First-principles data

* monoclinic VMo3O6 (Pc): r²SCAN theoretical density 6.83 g cm⁻³, ΔE vs. competing phases 57 meV/atom, cohesive energy of the solid 5.89 eV/atom, total density of states (TDOS) at EF 0.05 per eV per atom
* scheelite lutetium(III) phosphate: r²SCAN theoretical density 7.18 g cm⁻³, ΔE vs. competing phases 78 meV/atom, cohesive energy of the solid 6.36 eV/atom [expt.: LuPO4 (I41/amd): density 6.53 g/cm³]
* monoclinic CuMn2S3 (Cc): r²SCAN theoretical density 3.80 g cm⁻³, cohesive energy of the solid 4.02 eV/atom, total density of states (TDOS) at EF 0.542 per eV per atom
* trigonal Cs2Dy4O7 (P-31m): r²SCAN theoretical density 7.18 g cm⁻³, ΔE vs. competing phases 45 meV/atom
* monoclinic Sr3Fe3W2O12 (C2): r2SCAN+U theoretical density 6.67 g cm⁻³, ΔE vs. competing phases 51 meV/atom
* monoclinic Li2GaCrO4 (P2/c): r2SCAN+U theoretical density 4.72 g cm⁻³, ΔE vs. competing phases 22 meV/atom
* cubic perovskite CsCaF3 (Pm-3m): r²SCAN theoretical density 4.15 g cm⁻³, ΔE vs. competing phases -11 meV/atom, cohesive energy of the solid 4.82 eV/atom
* rhombohedral Cs4AgBiSe (R3m): r²SCAN theoretical density 4.33 g cm⁻³, ΔE vs. competing phases 76 meV/atom, cohesive energy of the solid 2.21 eV/atom
* gamma-magnesium orthogermanate: PBE theoretical density 4.23 g cm⁻³, cohesive energy of the solid 5.05 eV/atom [expt.: density 4.389 g/cm³ (spinel, single crystal, 298 K)]
* tetragonal TaCo7P2 (I4/mmm): r²SCAN theoretical density 9.55 g cm⁻³, cohesive energy of the solid 5.05 eV/atom, total density of states (TDOS) at EF 0.539 per eV per atom
* LiNiMn2F7 (P-1): r2SCAN+U theoretical density 4.02 g cm⁻³, ΔE vs. competing phases 43 meV/atom
* tetragonal Na2CdSe2 (I-42d): r2SCAN+rVV10 theoretical density 4.12 g cm⁻³, cohesive energy of the solid 2.84 eV/atom
* tetragonal Be5Al3B4 (I-42m): PBE theoretical density 2.42 g cm⁻³, cohesive energy of the solid 4.53 eV/atom, total density of states (TDOS) at EF 0.13 per eV per atom
* tetragonal BaCoS2 (I-42d): r²SCAN theoretical density 4.55 g cm⁻³, cohesive energy of the solid 4.55 eV/atom
* rhombohedral BaNiF4 (barium nickel tetrafluoride) (R3m): r²SCAN theoretical density 5.25 g cm⁻³, ΔE vs. competing phases 35 meV/atom, cohesive energy of the solid 4.91 eV/atom
* tetragonal RbAuF4 (rubidium tetrafluoroaurate(III)) (P4/mbm): r²SCAN theoretical density 5.24 g cm⁻³, ΔE vs. competing phases -98 meV/atom, cohesive energy of the solid 3.23 eV/atom [expt.: RbAuF4 (KBrF4 type, I4/mcm): density 5.25 g/cm³ (powder, X-ray density)]